Computed values

Task: estimate the MS-PBEl result for carbon disulfide (CS2) (P4_2/mnm) (external pressure of 1.5 GPa) (remark: doubtful: it includes the strain energy of another functional's geometry).
Answer: enthalpy relative to the Pnma phase 11.85 meV/atom